Simulation summary

According to r²SCAN ΔSCF, the (Zr_{Y}–F_{O}) defect complex in cubic yttria in #206 (charge -2, on the Y site with 6 O at 2.25 to 2.33 Å, atom: Zr with 5 O at 2.09 to 2.86 Å, part of the defect) (remark: such values missed their lab check, which had only other elements; the ground state's spin is unsure) has a Zr 3d BE shift due to initial-state effects, relative to the Zr-on-Y defect at q = +1 of -1.86 eV.